compound  symmetry  case  theory  remark  result
the reaction C2H5* → C2H4* + H* on Mo3Si(110)  -  -  non-spin-polarized r2SCAN+rVV10//rev-vdW-DF2  the same calculation in rev-vdW-DF2 missed its lab check; these minima needn't be the lowest  forward reaction barrier relative to the local minimum directly before the TS 1.211 eV; reverse activation barrier from the local minimum immediately after the transition state 0.071 eV
reaction Ru(EtCp)* + H* → Ru* + EtCpH* on Ru(10-15)  -  EtCpH: 1-ethylcyclopentadiene  r2SCAN+rVV10//rev-vdW-DF2  the same calculation in rev-vdW-DF2 missed its lab check; the saddle is only one stage's, and another may be higher; DFT didn't follow the whole path  Ea relative to separately adsorbed reactants 2.06 eV
vacuum-separated Hf0.5Zr0.5O2 (100) slab containing 6 cation layers and constructed from the monoclinic structure (space group P21/c)  -  Hf and Zr occupying alternate planes, -1.5% equibiaxial strain, adsorbate-free  r2SCAN+rVV10  not checked against measurements  cation Bader charge averaged over cation layer 1 on both sides (layer 1 = outermost) 2.58 e; cation Bader charge averaged over cation layer 2 on both sides (layer 1 = outermost) 2.65 e; cation Bader charge averaged over cation layer 3 on both sides (layer 1 = outermost) 2.66 e
TiF4 adsorbed on bare CoSi2(111), ending in a Si-Co-Si trilayer  -  coverage 0.91 per nm², intact  rev-vdW-DF2  not checked against measurements  E_ads (negative for stable adsorption) -0.62 eV
initially bare Ag(100), after adsorbing 12.0 Cl per nm²  -  reaction Cl(g) → Cl(surface), 1.33 nm² cell  RPBE//r2SCAN+rVV10  r2SCAN+rVV10 missed its lab check; a rebuilt layer, which a real surface needn't reach  average reaction energy from zero to this coverage -2.28 eV
SiMe2(NMe2)2 adsorbed on fluorinated monoclinic HfO2(001), with 7.6 bridging F per nm²  -  molecular adsorption, coverage 0.95 nm⁻²  r2SCAN+rVV10  one of several forms of this termination; the surface is metastable, as it has a lower form  shortest bond from adsorbate N to surface Hf 2.50 Å; maximum adsorption-induced Si–N bond length change 0.128 Å; maximum adsorption-induced C–N bond length change 0.046 Å; maximum adsorption-induced C–H bond length change 0.012 Å
the reaction Ni(acac)2* → Ni(acac)* + acac* on Ni/Si-terminated NiSi(111)  -  acac: acetylacetonate  RPBE//rev-vdW-DF2  an adsorbed state has a lower form, perhaps behind a barrier; DFT didn't follow the whole path  activation energy from the adsorbed reactant 0.22 eV
H_i in a-In-Ga-O (In:Ga = 1:2)  -  N = 180 atoms, sample 4  DD-PBE0 + transition-state theory with r2SCAN prefactors  a learned potential made the glass; the activation energy is too high, to judge by measurements  Ea(D) of the defect (q = +1, 100–400 °C) 1.53 eV; log10 of the pre-exponential factor of the diffusion coefficient in cm²/s, q = +1, from 100 to 400 °C -1.8
single cobalt adatom on Mo(110) whose surface layer is a quarter Si  -  -  r2SCAN+rVV10  functionals disagree on its spin; the added element's arrangement is assumed  nearest Mo neighbor distance in the transition-state geometry of the most favorable hop 2.43 Å; height above the topmost atom of the clean surface at the saddle point of the lowest-barrier hop 1.93 Å; Bader charge at the saddle point for the most favorable hop -0.09 e; adatom spin moment magnitude (Hirshfeld) at the lowest-barrier hopping saddle point 2.05 μ_B
isolated neutral He–O atom pair  -  lowest-energy state found, separate α and β spatial orbitals  scalar-relativistic LDA  unlike r2SCAN's  net number of unpaired electrons at 1.3 Å 0.00
low-cristobalite SiO2(101) with 4.9 single silanol groups per square nanometre  -  reaction O-Si(nPr)(OMe)2* + H → O-Si(nPr)(OMe)* + MeOH (ligand's removal by a hydrogen atom; following O-H* + Si(nPr)(OMe)3 → O-Si(nPr)(OMe)2* + MeOH; the grafted Si is bonded to one O of the surface), surface supercell of 1.63 nm²  transition-state theory on ωB97M-V//r2SCAN+rVV10 with a CCSD(T) cluster correction  not checked against measurements  lg(r/s⁻¹) per free surface site, gas → TS, 1 Torr, 100 °C -18.8; lg(r/s⁻¹) per free surface site, gas → TS, 1 Torr, 200 °C -13.8; lg(r/s⁻¹) per free surface site, gas → TS, 1 Torr, 300 °C -10.5; lg(r/s⁻¹) per free surface site, gas → TS, 1 Torr, 400 °C -8.2
(111) surface of iridium with one adatom  -  reaction Ir* + 3 HCOOH(g) → Ir(HCOO)3(g) + 1.5 H2(g) at the added Ir atom (originally bonded to 3 Ir), cell area 1.59 nm²  RPBE//r2SCAN+rVV10  not checked against measurements; its electronic state is in doubt  net reaction energy per atom removed 1.36 eV
amorphous In-Zn-O with In:Zn = 1:2  -  O atom (neighbours Zn at 2.04 Å (which has 4 O), In at 2.11 Å (5 O), In at 2.19 Å (5 O), In at 2.33 Å (6 O)), defect-free, melt-quenched sample 2  LAK ΔSCF on r2SCAN geometries  not checked against measurements; a learned potential made the glass  core-electron binding energy shift ΔCEBE of O 1s from the O mean in the defect-free film 0.04 eV
wurtzite GaN with 58.3% Sc on the cation sublattice  -  stress-free, one Sc28Ga20N48 SQS, homogeneous ferroelectric reversal along the path through the layered-hexagonal nonpolar reference  HSE06 on r2SCAN+rVV10 geometries  not checked against measurements  polarization switching barrier 36.1 meV per formula unit
4H-SiC  P6_3mc  Cu substitutional on C, 2a site, CN = 4 (Si), d_avg = 1.89 Å  DD-RSH-CAM  less sure for a partly filled d or f shell; a charge may not be stable; this method missed its lab check  triple donor level (3+/2+) above Ev 1.51 eV; triple donor level (3+/2+) below Ec 1.82 eV; double donor level (2+/+) above Ev 1.52 eV; double donor level (2+/+) below Ec 1.82 eV; double acceptor level (−/2−) above Ev 3.23 eV; double acceptor level (−/2−) below Ec 0.11 eV
gas-phase reaction Al(CH3CH(CH3)O)(CH3)2 + cyclo[OSiH2OSiH2OSiH2OSiH2] → Al(OSiH2OSiH2OSiH2OSiH2CH3)(CH3CH(CH3)O)(CH3)  -  second reactant: a molecular model of a siloxane ring of four Si; surface modeled: silica  ωB97X-D3(BJ)  -  entropy of activation at 298 K and 1 bar (singlet pathway, from separated reactants) -251.1 J/(mol K); ΔZPE‡ (singlet, relative to separated reactants) 11.0 kJ/mol
CuCl + CH4 → CuH(CH3)Cl (gas phase, oxidative addition)  -  -  ωB97X-D3(BJ)  a species has a lower, rearranged form  ΔS_rxn at 298 K and 1 bar -76.9 J/(mol K); vibrational zero-point term in ΔrH -16.3 kJ/mol
gas-phase reaction BH2(OEt) → BH2 + OEt  -  -  a collision-limit estimate on CCSD(T)//PBE0-D3(BJ)  not checked against measurements  upper limit of log10 k∞ (k∞ in s⁻¹) at 200 °C -45.9; upper limit of log10 k∞ (k∞ in s⁻¹) at 300 °C -34.5; upper limit of log10 k∞ (k∞ in s⁻¹) at 400 °C -26.5
a-InGaZnO4 containing one V_O (cooling rate = 270 K/ps)  -  N = 168 atoms, sample 3  HISS + transition-state theory with r2SCAN prefactors  a learned potential made the glass; not checked against measurements; corrected for the glass's own relaxation  log10(D [cm²/s]) (q = +2, T = 100 °C) -19.9; log10(D [cm²/s]) (q = +2, T = 200 °C) -15.8; log10(D [cm²/s]) (q = +2, T = 300 °C) -13.2; log10(D [cm²/s]) (q = +2, T = 400 °C) -11.4
Si dangling bond back-bonded to two Si and one O near the interface of the HfO2/SiO2/Si(001) stack  -  0.6 Å into the Si from interface 1, the upper (001) face of Si against SiO2, total charge 0, reaction: Si-H → bare Si + H in a nearby bond  HISS  one path at one site in one model; the products have a lower arrangement; the same calculation in HSE06 missed its lab check  reverse reaction barrier 0.74 eV; ΔE_rxn 2.62 eV
electron-attachment-induced cleavage of vapor-phase C3F3 into neutral CFCCF and the atomic fluorine anion  -  parent molecule: trifluoropropargyl radical  CCSD(T)//ωB97X-D3(BJ)  not checked against measurements; a ground state's spin is unsure  thermodynamic threshold (T = 0 K) 1.22 eV
decomposition of adsorbed CH3N(C)CH2CH2NCH to adsorbed CH3N(C)CH2CH2N and adsorbed CH on Al/Ni-terminated NiAl(110)  -  -  RPBE//rev-vdW-DF2  -  activation energy from the adsorbed reactant 1.04 eV
gas-phase ligand exchange Ru(CH3)Cp(CO)2 + AlH3 → RuHCp(CO)2 + AlH2(CH3)  -  -  ωB97X-D3(BJ)  -  R_Ru–C (reacting bond in reactant 1) 2.12 Å; Mayer bond index for the Ru-C bond that reacts in the first reactant 0.94; Hirshfeld charge of Ru in the first reactant 0.33 e; reacting Al-H bond distance in reactant 2 1.59 Å; Mayer bond order in reactant 2 of the Al–H bond involved in the reaction 0.95; Hirshfeld partial charge on the Al atom of the second reactant 0.49 e
atomic Cl adsorbed on TiN(111), with a full layer of O in the places of the next N, and H on one O in three  -  coverage 1.08 per nm²  r2SCAN+rVV10  not checked against measurements; an idealized termination; a bond of the surface opens  E_ads (negative for stable adsorption) -2.82 eV; energy of adsorption from half an isolated Cl2 molecule -1.52 eV